DFT results

According to r2SCAN+SOC, C20H12B2Br2 (P21/c) has a spin-splitting energy ΔE (VB) of 0.00 meV, a VB spin-splitting coefficient α of 0.00 eV Å, a spin splitting of the conduction band of 0.00 meV and a conduction-band spin-splitting coefficient α of 0.00 eV Å.

At the r2SCAN+SOC level, BeAcCeN3 (P21/m) shows a spin-splitting energy ΔE (VB) of 0.00 meV, a VB spin-splitting coefficient α of 0.00 eV Å, a spin splitting of the conduction band of 0.00 meV and a conduction-band spin-splitting coefficient α of 0.00 eV Å.

According to r2SCAN+SOC, FrS2AtO8 (C2/m) has a spin-splitting energy ΔE (VB) of 0.00 meV, a VB spin-splitting coefficient α of 0.00 eV Å, a spin splitting of the conduction band of 0.00 meV and a conduction-band spin-splitting coefficient α of 0.00 eV Å.

According to r2SCAN+SOC, BiAuS2 (Cm) has a spin-splitting energy ΔE (VB) of 40 meV, a VB spin-splitting coefficient α of 0.36 eV Å and a spin splitting of the conduction band of 690 meV.

At the r2SCAN+SOC level, Cd2Fr2O3 (C2/m) shows a spin-splitting energy ΔE (VB) of 0.00 meV, a VB spin-splitting coefficient α of 0.00 eV Å, a spin splitting of the conduction band of 0.00 meV and a conduction-band spin-splitting coefficient α of 0.00 eV Å.

According to r2SCAN+SOC, Rb2NbSe3 (P-1) has a spin-splitting energy ΔE (VB) of 0.00 meV, a VB spin-splitting coefficient α of 0.00 eV Å, a spin splitting of the conduction band of 0.00 meV and a conduction-band spin-splitting coefficient α of 0.00 eV Å.

According to r2SCAN+SOC, PaS2O8Br (P-3m1) has a spin-splitting energy ΔE (VB) of 0.00 meV, a VB spin-splitting coefficient α of 0.00 eV Å, a spin splitting of the conduction band of 0.00 meV and a conduction-band spin-splitting coefficient α of 0.00 eV Å.

According to r2SCAN+SOC, zircosulfate (Zr(SO4)2·4H2O) has a spin-splitting energy ΔE (VB) of 0.00 meV, a VB spin-splitting coefficient α of 0.00 eV Å, a spin splitting of the conduction band of 0.00 meV and a conduction-band spin-splitting coefficient α of 0.00 eV Å.

At the r2SCAN+SOC level, C12H11N5O2S (Pc) shows a spin-splitting energy ΔE (VB) of 0.00 meV and a spin splitting of the conduction band of 0.00 meV.

At the r2SCAN+SOC level, Be2CdK2S4 (C2/m) shows a spin-splitting energy ΔE (VB) of 0.00 meV, a VB spin-splitting coefficient α of 0.00 eV Å, a spin splitting of the conduction band of 0.00 meV and a conduction-band spin-splitting coefficient α of 0.00 eV Å.

At the r2SCAN+SOC level, C7H9BrCuN (C2/c) shows a spin-splitting energy ΔE (VB) of 0.00 meV, a VB spin-splitting coefficient α of 0.00 eV Å, a spin splitting of the conduction band of 0.00 meV and a conduction-band spin-splitting coefficient α of 0.00 eV Å.

According to r2SCAN+SOC, C30H30N2O16Y2 (P-1) has a spin-splitting energy ΔE (VB) of 0.00 meV, a VB spin-splitting coefficient α of 0.00 eV Å, a spin splitting of the conduction band of 0.00 meV and a conduction-band spin-splitting coefficient α of 0.00 eV Å.

According to r2SCAN+SOC, NaRbCsAs (P-3m1) has a spin-splitting energy ΔE (VB) of 0.00 meV, a VB spin-splitting coefficient α of 0.00 eV Å, a spin splitting of the conduction band of 0.00 meV and a conduction-band spin-splitting coefficient α of 0.00 eV Å.

At the r2SCAN+SOC level, C10H14N4O4S (Fdd2) shows a spin-splitting energy ΔE (VB) of 0.00 meV and a spin splitting of the conduction band of 0.00 meV.

At the r2SCAN+SOC level, Cu2SiO3 (Cmc21) shows a spin-splitting energy ΔE (VB) of 0.00 meV and a spin splitting of the conduction band of 0.00 meV.

According to r2SCAN+SOC, InCdYS4 (Imma) has a spin-splitting energy ΔE (VB) of 0.00 meV, a VB spin-splitting coefficient α of 0.00 eV Å, a spin splitting of the conduction band of 0.00 meV and a conduction-band spin-splitting coefficient α of 0.00 eV Å.